Computed values

r2SCANh predicts that Cu2CdO4 in I41/a, No. 88 has a theoretical energy band gap of 1.43 eV.